First-principles data

At the r²SCAN level, an O vacancy in amorphous InGaZnO4 of low density (5.24 g/cm³) (168-atom sample no. 6, Fermi level at the conduction band minimum, against ½O2) (remark: a learned potential made the glass; not checked against measurements) shows an E_form (q = 0, most stable site) of 2.77 eV.